Calculations on InAsS [Pnma] with r²SCAN+rVV10 yield a sliding energy barrier of 7.31 meV/Å² and a barrier height for layer gliding (at the higher-barrier gap where there are two) of 7.31 meV/Å².